Calculated properties

* orthorhombic LaRu$_2$AsN [Cmcm]: DFT-r2SCAN heat of formation -0.8 eV/atom
* monoclinic Ag$_2$PbSnF$_8$ [P2/m]: DFT-r2SCAN heat of formation -2.1 eV/atom
* orthorhombic LiTl$_2$AgTe$_2$ [Ibam]: r2SCAN+rVV10 heat of formation -0.5 eV/atom
* tetragonal Rb$_4$KNp$_3$O$_{12}$ [I4/mmm]: r2SCAN+U heat of formation -2.6 eV/atom
* SrIrAs [I41md]: DFT-r2SCAN heat of formation -0.8 eV/atom
* RbCeZnS3 [Cmcm]: r2SCAN+rVV10 heat of formation -1.7 eV/atom
* orthorhombic SrAu$_5$Al$_2$ [Immm]: DFT-r2SCAN heat of formation -0.5 eV/atom
* triclinic C$_7$H$_{11}$N$_3$O$_2$S [P$\bar{1}$]: r2SCAN+rVV10 heat of formation -0.2 eV/atom